DFT results

Formula	Space group	Case	Functional	Remark	Isotropic ⁷³Ge hyperfine coupling a [MHz]	Axial ⁷³Ge hyperfine coupling b (A∥ = a + 2b) [MHz]
diamond-cubic Ge	Fd-3m	Mn on Ge's site, at the measured lattice, charge -1, spin 2, about Cs symmetry, nucleus: Ge with 4 Ge at 2.43 to 2.46 Å, 4.01 Å from the atom with the most spin, mean of 2 alike	PBEsol on HSE06 geometries	the isotropic part lacks core polarization	-5.68	-0.15
zinc-blende SiGe	F-43m	interstitial vanadium (V, which isn't a vacancy), an ordered alloy, charge 0, spin 1/2, about C3v symmetry, nucleus: Ge with 4 Si at 2.40 to 2.48 Å and 1 V at 2.78 Å, 2.78 Å from the atom with the most spin, mean of 3 alike	DD-PBE0 on HSE06 geometries	the ground state is unsure; the isotropic part lacks core polarization	-0.68	-2.94
alpha-quartz germanium dioxide	-	N(O)-Y(Ge), charge +1, spin 1/2, about C1 symmetry, nucleus: Ge with 3 O at 1.73 to 1.79 Å and 1 N at 1.89 Å, part of the defect, 1.89 Å from the atom with the most spin	DD-PBE0 on HSE06 geometries	a lower, rearranged state exists; the isotropic part lacks core polarization	20.0	0.63